r2SCAN+rVV10 gives a loss peak (mostly the O-H stretch of hydrogen-bonded OH bonded to Si) in the infrared difference spectrum (after less before, reacting groups only, field normal to the surface, 20 cm-1 line width) of the step O-H* + SiMe3(OEt) → O-SiMe2(OEt)* + CH4 on amorphous SiO2 with 4.1 OH per nm² (1.5 nm² cell) (remark: not checked against measurements; one small patch, and a learned potential made the glass; the product may have lower forms) an infrared intensity lost (per cell, as that of one line of the same height) of 12 km/mol.